Calculations on an O atom (bonded to 1 Ga and 3 Zn; 3.43 Å from the defect) at interstitial H (charge -1; as H on metal; nearest metals Zn at 1.7 Å, Zn at 1.8 Å, In at 2.2 Å, Zn at 2.5 Å and In at 3.2 Å) in amorphous InGaZnO4 with r2SCAN (remark: not checked against measurements; a learned potential made the glass; usually not the lowest form at this charge; without the cell's charged background, about 0.2 eV higher per unit of positive charge; with the core hole its sign may differ) yield an initial-state O 1s binding-energy shift (relative to its element's mean in the defect-free film) of 0.11 eV and an initial-state O 1s binding-energy shift (relative to the same atom without the defect) of -0.09 eV.